Within DFT (r2SCAN), FeB-type HfSi in #62 is found to have a density of 10.14 g/cm3, a decomposition energy ΔE$_d$ (compound minus competing phases) of -85 meV per atom, an atomisation energy per atom of 6.41 eV per atom and a DOS(E$_F$) of 0.19 per eV per atom. In the lab, HfSi (Pnma) shows a density of 10.27 g/cm³ (FeB type).
Within DFT (r2SCAN), R-phase BiFeO$_3$ is found to have a density of 8.34 g/cm3, a decomposition energy ΔE$_d$ (compound minus competing phases) of 8 meV per atom and an atomisation energy per atom of 4.57 eV per atom. In experiments on BiFeO3 (R3c), the density is 8.38 g/cm³ (bulk).